Simulation summary

scheelite-type BaWO4 / DFT-PBEsol / volume per atom: 16.4 Å³/atom
MnPt5 (P4/mmm) / DFT-PBEsol (remark: not the ground state) / net magnetization: 0.57 μB/atom
In2AlN3 (No. 164), +0.8% isotropic strain within the (0001) plane / HSEsol / calculated bandgap: 2.06 eV
ordered Cd2BeS0.5Te2.5 (No. 156) / hybrid DFT (HSE06) / calculated minimum vertical band gap: 1.399 eV / hole effective mass (harmonic mean over directions): 0.307 m_0